First-principles data

Within PBEsol, C$_3$Ta$_2$Zr [P$\bar{3}$m1, No. 164] (+2.4% [0001] uniaxial strain) is found to have a calculated E$_g$ of 0.00 eV. Within HSE06@PBE, ordered In$_{0.5}$Ga$_{0.5}$AlO$_3$ [R3, No. 146] (biaxial ε$_∥$ = +2%, (0001) plane) is found to have a calculated E$_g$ of 4.22 eV. Within HSE03+SOC, PbSe$_2$Sn [R$\bar{3}$m, No. 166] is found to have a calculated E$_g$ of 0.16 eV. Within HSE06, trimagnesium diphosphide (Mg$_3$P$_2$) [P$\bar{3}$m1, No. 164] is found to have a calculated E$_g$ of 1.82 eV. In the lab, Mg3P2 (Ia-3) shows a band gap of 1.6 eV (approximate value). BaOSrTe [P4/mmm, No. 123] was studied in HSE06@PBE, where its calculated E$_g$ equals 2.73 eV. Within r2SCAN, Ni3CdN [Pm-3m] is found to have a calculated E$_g$ of 0.00 eV. aluminum orthoniobate (AlNbO$_4$) [P$\bar{4}$m2, No. 115] was studied in HSE06@PBE, where its calculated E$_g$ equals 4.32 eV. PbCdSe2 [Cm] was studied in HSE06@PBE, where its calculated E$_g$ equals 1.62 eV. Within GW (G0W0 from PBE), galena (lead sulphide) is found to have a calculated E$_g$ of 0.72 eV. In experiments on it, the band gap is 0.4 eV (galena). Within PBEsol, Mo3MnN4 [P2/m] is found to have a calculated E$_g$ of 0.00 eV. Within PBE0@PBE, rock-salt zinc monoxide [Fm$\bar{3}$m, No. 225] (biaxial ε$_∥$ = -1%, (111) plane) is found to have a calculated E$_g$ of 3.21 eV. Experimentally, unstrained ZnO (hexagonal) has a band gap of 3.2 eV (300 K, direct). Within LAK, ordered Sn$_{0.125}$Si$_{0.875}$ [Amm2, No. 38] (biaxial ε$_∥$ = +1%, (001) plane) is found to have a calculated E$_g$ of 0.73 eV.